Calculated properties

Ca₄CdSn₂ intermetallic in R3̄m, no. 166 (in the Ca₄ZnSn₂ lattice) was studied in MS1, where its density of states within about 0.2 eV of the Fermi level equals 0.174 states/eV per atom.
C₈H₈N₁₈O₈ in P1̄, no. 2 ((001)-plane biaxial strain: +1%) was studied in PBE0, where its computed smallest direct gap equals 3.704 eV.
Within PBEsol+D3(BJ), Na₅InF₈ (sodium indium fluoride) in I4̄, no. 82 is found to have a mean electron mass of 0.62 electron masses.
Mg₂Pt₄B (magnesium platinum boride) in Cmmm, no. 65 (at p = 12 GPa) was studied in DFT (r2SCAN), where its density of states within about 0.2 eV of the Fermi level equals 0.271 states/eV per atom.